Formula	Space group	Functional	Surface energy per unit area [J m⁻²]
(20-21) Sr2Mg12Pt7 surface	P-6, #174	r2SCAN	1.05